{"compound": "Au1 Pd5 Sn3", "space_group": "P63/mcm", "method": "DFT (r2SCAN)", "interband ε2 (0.5 eV)": 95, "interband ε2 (0.75 eV)": 50, "interband ε2 (1 eV)": 31, "interband ε2 (1.25 eV)": 22, "interband ε2 (1.5 eV)": 20, "interband ε2 (2 eV)": 13}
{"compound": "C28H28Cu2I2N6S2", "space_group": "P-1", "method": "r2SCAN+rVV10", "electron effective mass [electron masses]": 38.00}
{"compound": "Au1 Ba2 Ge2 Zn1", "space_group": "P-6m2", "method": "DFT (r2SCAN)", "formation energy [eV per atom]": -0.66}
{"compound": "Fe1 Hf1 Na1 S3", "space_group": "P-1", "method": "DFT (r2SCAN)", "nearest neighbours (Fe–S) [Å]": 2.31, "nearest neighbours (Hf–S) [Å]": 2.52, "nearest neighbours (Na–S) [Å]": 2.86}
{"compound": "C16H26Cl2N4O4Pt", "space_group": "P-1", "method": "r2SCAN+rVV10", "formation energy [eV per atom]": -0.19}
{"compound": "YMn2PN", "space_group": "Cmcm", "method": "DFT (r2SCAN)", "field gradient Vzz (Y) [×10²¹ V/m²]": 5.73, "field gradient's asymmetry (Y)": 0.01, "field gradient Vzz (Mn) [×10²¹ V/m²]": -4.33, "field gradient's asymmetry (Mn)": 0.01, "quadrupole coupling size (Mn) [MHz]": 34.5, "highest NQR line (Mn) [MHz]": 10.4}
{"compound": "Cs1 F6 Mg1 U1", "space_group": "Imma", "method": "r2SCAN+U", "mean Bader charge (Cs) [e]": 0.93, "mean Bader charge (Mg) [e]": 1.79, "mean Bader charge (U) [e]": 2.38, "mean Bader charge (F) [e]": -0.85}
{"compound": "Ba1 Ga1 Na1 S3", "space_group": "Pnma", "method": "r2SCAN shifted to the HSE06 gap", "refractive index at long wavelengths": 2.11, "electronic permittivity": 4.47, "refractive index at 589 nm": 2.19, "birefringence at long wavelengths": 0.054, "birefringence at 589 nm": 0.063, "Abbe number": 20}
{"compound": "Ca3 Ga1 P3", "space_group": "Pnma", "method": "r2SCAN + SOC", "valence spin splitting [meV]": 0.00, "valence spin splitting coefficient α [eV Å]": 0.00, "conduction spin splitting [meV]": 0.00, "conduction spin splitting coefficient α [eV Å]": 0.00}
{"compound": "As2 Ba3 Bi1 Na3", "space_group": "P-62m", "method": "r2SCAN+rVV10", "hydrostatic bulk modulus [GPa]": 31.6}
{"compound": "ScV2Ru3", "space_group": "P4/mmm", "method": "DFT (r2SCAN)", "plasma frequency [eV]": 3.61, "rms Fermi velocity [×10⁵ m/s]": 3.25, "resistivity times mean free path [×10⁻¹⁶ Ω m²]": 14.1, "lowest plasma frequency [eV]": 2.30, "highest plasma frequency [eV]": 4.11, "resistivity times mean free path along best axis [×10⁻¹⁶ Ω m²]": 10.9}
{"compound": "Ca1 Ge2 Nb1 O7", "space_group": "C2", "method": "DFT (r2SCAN)", "mean Bader charge (Ca) [e]": 1.65, "mean Bader charge (Ge) [e]": 2.49, "mean Bader charge (Nb) [e]": 2.57, "mean Bader charge (O) [e]": -1.31}
{"compound": "Gd1 In1 Zn1", "space_group": "P63/mmc", "method": "DFT (r2SCAN)", "electrons per atom (filled shells, In 5s)": 1.3, "band centre from the Fermi level (filled shells, In 5s) [eV]": -6.01, "electrons per atom (filled shells, In 5p)": 2.8, "band centre from the Fermi level (filled shells, In 5p) [eV]": -2.16}
{"compound": "Bi2Si2O7", "space_group": "C2/m", "method": "r2SCAN shifted to the HSE06 gap", "refractive index at 589 nm (at 5° from c)": 1.97, "refractive index at 589 nm (along b)": 2.03, "refractive index at 589 nm (nearly perpendicular to the bc plane)": 2.06}
{"compound": "Ge3 Ir2 Ti3", "space_group": "P-62m", "method": "DFT (r2SCAN)", "field gradient Vzz (Ti) [×10²¹ V/m²]": 5.62, "field gradient's asymmetry (Ti)": 0.17, "quadrupole coupling size (Ti) [MHz]": 33.5, "highest NQR line (Ti) [MHz]": 7.17, "field gradient Vzz (Ge) [×10²¹ V/m²]": -9.26, "field gradient's asymmetry (Ge)": 0.74}
{"compound": "Ni1 Pu2 Rb1 Se4", "space_group": "Cmcm", "method": "r2SCAN+rVV10", "quadrupole coupling size (Ni) [MHz]": 10.7, "highest NQR line (Ni) [MHz]": 5.54}
{"compound": "Tl2CuPdCl6", "space_group": "I4/mmm", "method": "DFT (r2SCAN)", "magnetisation [T]": 0.029, "spin polarisation at Fermi level [%]": -17}
{"compound": "ordered LiInTe0.5Se1.5", "space_group": "C2", "method": "r2SCAN+rVV10", "electron density of states mass [m_e]": 0.25, "effective density of conduction states at 300 K [per cm³]": 3e+18, "distance to the next conduction band [eV]": 1.09, "hole mass [m_e]": 0.71, "hole density of states mass [m_e]": 1.1, "effective density of valence states at 300 K [per cm³]": 2.8e+19}
{"compound": "O8 Ra2 Si2 V1", "space_group": "P4bm", "method": "r2SCAN+U", "volume [Å³ per atom]": 15.2}
{"compound": "Cs1 Rb1 Te3 Zr1", "space_group": "C2/c", "method": "r2SCAN+rVV10", "field gradient Vzz (Cs) [×10²¹ V/m²]": -5.08, "field gradient's asymmetry (Cs)": 0.49, "quadrupole coupling size (Cs) [MHz]": 0.421, "highest NQR line (Cs) [MHz]": 0.088, "field gradient Vzz (Rb) [×10²¹ V/m²]": -3.24, "field gradient's asymmetry (Rb)": 0.54}
{"compound": "Ga2 In2 Zn1", "space_group": "R-3m", "method": "DFT (r2SCAN)", "electrons per atom (filled shells, Ga 4s)": 1.5, "band centre from the Fermi level (filled shells, Ga 4s) [eV]": -5.39, "electrons per atom (filled shells, Ga 4p)": 2.1, "band centre from the Fermi level (filled shells, Ga 4p) [eV]": -3.72}
{"compound": "Bi2 O5 Ti1", "space_group": "Pnma", "method": "DFT (r2SCAN)", "electron mass (along b) [m_e]": 0.98, "electron mass (along a) [m_e]": 1.2, "electron mass (along c) [m_e]": 2.7}
{"compound": "Au5 Bi2", "space_group": "C2/m", "method": "DFT (r2SCAN)", "states at the Fermi level per eV per atom of its element (Au 5d)": 0.081, "states at the Fermi level per eV per atom of its element (Bi 6s)": 0.020, "states at the Fermi level per eV per atom of its element (Bi 6p)": 0.56}
{"compound": "Ir5 Sn7", "space_group": "I4mm", "method": "DFT (r2SCAN)", "bulk modulus [GPa]": 156}
{"compound": "In6 Mg1 Sc1", "space_group": "P4/mmm", "method": "DFT (r2SCAN)", "field gradient Vzz (Sc) [×10²¹ V/m²]": 0.28, "field gradient's asymmetry (Sc)": 0.00, "quadrupole coupling size (Sc) [MHz]": 1.49, "highest NQR line (Sc) [MHz]": 0.319, "field gradient Vzz (Mg) [×10²¹ V/m²]": -0.38, "field gradient's asymmetry (Mg)": 0.00}
{"compound": "I1 Pb2 Sb1", "space_group": "R-3m", "system": "121Sb Mössbauer resonance", "method": "r2SCAN+rVV10", "isomer shift against InSb (Sb) [mm/s]": 0.14, "quadrupole coupling (Sb) [mm/s]": 2.34, "field gradient Vzz (Sb) [×10²¹ V/m²]": -5.33, "field gradient's asymmetry (Sb)": 0.00}
{"compound": "ordered YSn0.5Ge0.5", "space_group": "P21/m", "method": "DFT (r2SCAN)", "formation energy [eV per atom]": -0.90}
{"compound": "Ba2 Rh3 Sn5", "space_group": "Ibam", "method": "DFT (r2SCAN)", "nearest neighbours (Rh–Sn) [Å]": 2.70, "nearest neighbours (Ba–Sn) [Å]": 3.35}
{"compound": "PuHgInSb", "space_group": "Pmmm", "method": "r2SCAN+rVV10", "states at the Fermi level per eV per atom of its element (Sb 5p)": 0.10}
{"compound": "Ag1 Ba5 Ir1", "space_group": "C2/c", "method": "DFT (r2SCAN)", "mean Bader basin volume (Ba) [Å³]": 50.0, "mean Bader basin volume (Ir) [Å³]": 49.9, "mean Bader basin volume (Ag) [Å³]": 57.8}
{"compound": "Sr2Au3Al4Si", "space_group": "P-4m2", "method": "DFT (r2SCAN)", "volume [Å³ per atom]": 20.9}
{"compound": "Ca2 Np1 O6 Rb1", "space_group": "R3", "method": "r2SCAN shifted to the HSE06 gap + SOC", "refractive index at 589 nm (across c)": 1.99, "refractive index at 589 nm (along c)": 1.96}